Formula  Symmetry  Functional  Result
orthorhombic Zr4Hf  Imma  r2SCAN meta-GGA  average Hf Bader charge -0.16 e; average Zr Bader charge 0.04 e
monoclinic Ga5CuTe8  C2  r²SCAN+rVV10  stiffness coefficient c46 0.0 GPa
WNiRh2  Pmmn  r2SCAN meta-GGA  electric field gradient V_zz at W 5.96 ×10²¹ V/m²; EFG asymmetry parameter η at the W site 0.32; electric field gradient V_zz at Ni -2.71 ×10²¹ V/m²; EFG asymmetry parameter η at the Ni site 0.93; absolute value of the nuclear quadrupole coupling constant of nickel 10.6 MHz; highest NQR transition frequency for Ni 6.03 MHz
Gd4Hf3O12  P-1  HSE06 hybrid DFT  calculated VBM–CBM gap 6.06 eV
monoclinic Ir2TiY2  C2/c  r2SCAN meta-GGA  first-neighbor distance r(Ti–Ir) 2.50 Å; first-neighbor distance r(Y–Ir) 2.98 Å
trigonal NbTaMgBa3O9  P3m1  r2SCAN meta-GGA  bulk modulus divided by modulus of rigidity 1.62; longitudinal wave speed c_L 6.16 km/s; S-wave velocity V_S 3.59 km/s; Debye velocity 3.98 km/s; θ_D 495 K; minimal lattice thermal conductivity (k_min) 1.3 W/(m·K)
orthorhombic InSrAs  Pnma  r²SCAN+rVV10  average Sr Bader charge 1.43 e; average In Bader charge 0.05 e; average As Bader charge -1.49 e
cubic W4ZrSc  F-43m  r2SCAN meta-GGA  shear modulus 81.2 GPa; modulus of elasticity in tension 216 GPa; lateral contraction ratio ν 0.33; density 13.1 g/cm^3; bulk modulus under hydrostatic loading 207 GPa; Ranganathan–Ostoja-Starzewski anisotropy index 0.14
orthorhombic GaPdMg3  Pmmn  r2SCAN meta-GGA  optical absorption per unit volume of a small spherical particle in water between 400 and 700 nm 13 μm²/μm³; optical absorption per unit volume of a small spherical particle in water between 700 and 1350 nm 4.3 μm²/μm³
CoRu4Ir4  I4/mmm  r2SCAN meta-GGA  DOS at E_F with SOC 0.87 per eV per atom; SOC-corrected cohesive energy 6.05 eV per atom
orthorhombic Al3Y2Ge  Pmm2  r2SCAN meta-GGA  hyperbolic window width 0.00 eV; mean imaginary dielectric constant ε₂ due to interband transitions at wavelengths of 800 to 2500 nm 17
monoclinic BiSn2Sc6Te3  C2/m  r²SCAN+rVV10  electric field gradient V_zz at Sn -0.68 ×10²¹ V/m²; EFG asymmetry parameter η at the Sn site 0.27; electric field gradient V_zz at Bi 0.98 ×10²¹ V/m²; EFG asymmetry parameter η at the Bi site 0.87; absolute value of the nuclear quadrupole coupling constant of bismuth 9.98 MHz; highest NQR transition frequency for Bi 1.56 MHz